DFT results

Formula  Space group  System  Method  Remark  Result  expt.
ordered In₁.₅Al₁.₅N₂P  #1  point defect Ge_P (next to 4 Al), on 1 of 4 sublattice sites  TM  doubtful  total magnetic moment per cell 0.437 μB; largest atomic spin magnetic moment 0.070 μB  -
Mg8SiGe3  Pm-3m  neutral Ge interstitial, 24-atom cell, from the pure elements  SevenNet-l3i5 (machine-learned potential)  -  formation enthalpy 1.38 eV  -
Sc₃NiAl₅  #189  -  r²SCAN  -  D(E) averaged from about 0.2 eV below to about 0.2 eV above EF 0.324 states/eV per atom  -
Ba₂Sr₆Ca  #12  -  HSEsol  -  D(E) averaged from about 0.2 eV below to about 0.2 eV above EF 1.091 states/eV per atom  -
NiAlGe  #216  (110) facet, 9.9 Å thick film  SG4  doubtful: it includes the strain energy of another functional's geometry  E_surf 1.60 J m⁻²  -
CeAgSi2  Cmcm  (001) surface, 8.3 Å film  PBEsol  -  E_surf 1.42 J m⁻²  -
InGa2Al2Sb5  Cm  (010) surface, 8.8 Å film  optPBE-vdW  doubtful: it includes the strain energy of another functional's geometry  E_surf 0.55 J m⁻²  -
Sc₂AuAl₃  #166  point defect In_Au, on 1 of 8 sublattice sites  r2SCAN+SOC  -  ΔE_sub 1.45 eV  -
K2PbSeTe  P21/m  (010) surface, 13.5 Å film  PBEsol+D3  -  EA 2.65 eV  -
La3Co3Bi  P63/m  (0001) surface, 10.6 Å film  HSE06  -  magnetic moment 0.43 μB per atom  -
YbCu2  P63/mmc  -  HSE06  -  D(E) averaged from about 0.4 eV below to about 0.4 eV above EF 0.417 states/eV per atom  -
TiMoSi  #62  point defect Re_Mo, on 1 of 8 sublattice sites  r²SCAN  -  ΔE_sub 0.01 eV  -
LaYRh₂Ge₄  #12  point defect Si_Ge (site 2 of 3), on 1 of 16 sublattice sites  r²SCAN  -  ΔE_sub 0.04 eV  -
RuRh₄Pt₄  -  (100)-cut slab, ~8 Å thick, indexed on the ordered crystal's axes, outermost Pt replaced by Co  r²SCAN  -  D(E) averaged from about 0.2 eV below to about 0.2 eV above EF 1.210 states/eV per atom; spin polarization near the Fermi level 4.21 %; largest atomic spin magnetic moment 2.307 μB  -
Ca3MnGa3Ge2  -  (10-10) film, about 12 Å thick (on the ordered crystal's own axes)  HSE06  -  work function 2.96 eV  -
Sn₃Ge₃Si  #1  neutral point defect V_Si (site 1 of 2), periodic cell with 42 atoms  PBEsol  -  mean outward displacement of first-shell atoms from the defect site -0.499 Å; displacement d_max of the most displaced host atom 1.936 Å  -
CuH6N2Br  C2/c  Ge substituting for N, 1 in 12  optPBE-vdW  doubtful: the moment doesn't fit the electron count, so bands are partly filled on this k-mesh  total magnetic moment per cell 0.667 μB; largest atomic spin magnetic moment 0.138 μB  -
ordered In₀.₅Ga₀.₅O  #166  -  PBEsol+D3(BJ)  doubtful: it includes the strain energy of another functional's geometry  heat of formation -1.59 eV atom⁻¹  -
Mg3Hg2Se5  I-4m2  (100) surface, 6.4 Å film  HSE06  -  EA 3.88 eV  -
Hf₃Pt₂NiAl₃  #189  (101̄0) facet, 6.1 Å thick film  optPBE-vdW  doubtful: it includes the strain energy of another functional's geometry  E_surf 2.12 J m⁻²  -
ScZr4Cu  P4/mmm  (110) surface, 4.5 Å film  r²SCAN  -  work function 3.72 eV  -
Ga₂Al₃N₂P₃  #1  point defect Ge_Al (site 2 of 3), on 1 of 9 sublattice sites  LDA  doubtful: it includes the strain energy of another functional's geometry  ΔE_sub 1.95 eV  -
Pd₂B  #58  (001) facet, 7.8 Å thick film  r²SCAN  -  work function 4.97 eV  -
TiHf₂NbO₈  #35  neutral point defect V_Hf (site 1 of 2), periodic cell with 24 atoms  r²SCAN  -  mean outward displacement of first-shell atoms from the defect site 0.191 Å; displacement d_max of the most displaced host atom 0.230 Å  -
PdAgZn2  P4/mmm  Cu substituting for Pd, 1 in 8  PBEsol  -  ΔE_sub 1.00 eV  -
potassium iodate  #146  point defect N_O (site 2 of 4), on 1 of 24 sublattice sites  HISS  doubtful  calculated max. energy gap near EF 3.208 eV  undoped KIO3 (P1): optical gap = 4.02 eV (single crystal, 298 K, optical absorption edge)
TiRh₃In₂  #123  -  r2SCAN+rVV10  -  calculated energy band gap 0.00 eV  -
Co₅NiAl₆  #71  -  r²SCAN  -  magnetic moment 0.17 μB per atom  -
SnGe3  P-6m2  Ga substituting for Ge (site 4 of 6), 1 in 36  rev-vdW-DF2  -  ΔE_sub 0.12 eV  -
TiNbCSn  P-6m2  Ga substituting for Sn (next to 6 Nb and 6 Sn), 1 in 8  r²SCAN  -  a-axis lattice constant 3.161 Å; lattice parameter c 13.96 Å; average bond length at the dopant site (12 nearest neighbors) 3.048 Å; relative variation of the volume per atom -1.270 %  -
La₂AgCu  -  (110)-cut slab, ~8 Å thick, outermost Ag replaced by Mg  HSE06  -  work function 3.17 eV  -
ScHfZn₂  #123  neutral point defect Sc_Zn, periodic cell with 32 atoms  HSE06  -  D(E) averaged from about 0.4 eV below to about 0.4 eV above EF 0.578 states/eV per atom  -